Calculated properties

Y6TiBi2 intermetallic in P-62m by r2SCAN+rVV10 -> normalized volume derivative of the magnetic moment, (V/M)(dM/dV) 0.42, bulk modulus 55.1 GPa
CsNiGaF6 in P312 by HSE -> calculated band gap E_g 6.48 eV
rhodium germanide (RhGe4) in P3121 by r²SCAN -> imaginary part of the interband dielectric function at 0.5 eV 39, imaginary part of the interband dielectric function at 0.75 eV 27, imaginary part of the interband dielectric function at 1 eV 23, imaginary part of the interband dielectric function at 1.25 eV 29, imaginary part of the interband dielectric function at 1.5 eV 39, imaginary part of the interband dielectric function at 2 eV 37
Ba2Sr3Ga4 intermetallic in P21/c by r²SCAN -> ω_p 1.45 eV, square root of the mean-square Fermi velocity 2.21 ×10⁵ m/s, figure of merit ρ_0λ 54.7 ×10⁻¹⁶ Ω m², minimum plasma frequency 0.99 eV, largest intraband plasma frequency 1.79 eV, resistivity–mean free path product along the best axis 34.3 ×10⁻¹⁶ Ω m²